With r²SCAN+D3(BJ)-ATM, we obtain for a Br atom occupying an I lattice site (site 2 of 2) in TlScK2I6 (R3) (1 out of 24) (remark: doubtful: it includes the strain energy of another functional's geometry) a ΔE_sub of -0.5 eV.
Calculations on a S atom occupying a Bi lattice site in La2AsBi (R-3m) (1 out of 7) with DFT-HSE06 yield a ΔE_sub of -2.2 eV.
Calculations on a Br atom occupying a S lattice site in BiPdS (P213) (1 out of 8) with DFT-PBEsol yield a ΔE_sub of 0.2 eV.
Calculations on La substituting for Sr (9-fold site) in Sr5Ag2In (Fmmm) (1 in 20) with DFT-HSE06 yield a ΔE_sub of 0.3 eV.